Calculated properties

crystal  space group  case  method  result
cubic CsSnBr3  Pm-3m  -  G0W0@r²SCAN  theoretical direct–fundamental quasiparticle gap difference (G₀W₀, electron–hole interaction neglected) 0.00 eV
LuRe2  Fd-3m  (111) surface  r²SCAN  surface energy γ 2.55 J m⁻²
orthorhombic Ba₅Gd₂Te₄Se₄  Cmmm  -  r²SCAN+rVV10  atomic volume 37.6 A^3/atom
monoclinic CuSi₂P₃  Cc  gap: HSE06, wavelength: 589, thickness: 500  r²SCAN with independent particles and HSE06's gap, at long wavelengths  static refractive index in the independent-particle approximation 3.41; IPA birefringence Δn(0) in the static limit 0.108
NaAcCl4  I41/a  -  GGA-PBE  theoretical smallest direct gap 5.37 eV
trigonal CoO(OH)  P3m1  -  r²SCAN+rVV10  net spin moment 0.00 μB per atom
rhombohedral LiMnH₂  R3̄m  -  r²SCAN  ΔEf -0.15 eV atom⁻¹
cubic KBaTa₂O₆  Fm3̄m  -  GGA-PBE  bulk modulus K 184 GPa
orthorhombic InVO₄  Cmcm  -  GGA-PBE  theoretical energy band gap 3.00 eV
LuSeF  P21/m  -  r²SCANh  theoretical smallest direct gap 3.18 eV; mass density 7.49 g/cm³; decomposition energy ΔEd (compound minus competing phases) 16 meV per atom
SrZn2Ge2  I4/mmm  -  r²SCAN  atomic volume 20.3 A^3/atom
orthorhombic YScSe₃  Fdd2  -  r²SCAN+rVV10  mass density 4.71 g/cm³; decomposition energy ΔEd (compound minus competing phases) 11 meV per atom; cohesive energy 5.41 eV atom⁻¹
KFeSb2O5  C2  -  r²SCAN+U  ΔEf -1.60 eV atom⁻¹
trigonal Ba₂Ni₃C₆  P3̄m1  -  PET-OMat, harmonic (on a structure that the potential relaxed and DFT didn't)  frequency of the softest zone-centre optic mode with a machine-learning interatomic potential (negative when imaginary) 39 cm^-1; ML-potential frequency of the top Gamma-point phonon excluding the LO shift 1468 cm^-1; phonon ω_min over cell-doubling q (ML potential, < 0 if imaginary) 17 cm^-1; largest imaginary phonon frequency from a machine-learning potential (given as negative, 0 if none) 0 cm^-1; maximum phonon frequency (machine-learning potential) 1468 cm^-1; mean phonon frequency ⟨ω⟩ (MLIP) 503 cm^-1
orthorhombic NiC₄N₃  Fmmm  -  r²SCAN, of the electrons alone, at long wavelengths  RI 2.394; birefringence 1.291
hexagonal ScMoC₂  P6₃/mmc  -  r²SCAN  modulus of rigidity 88 GPa; E-modulus 238 GPa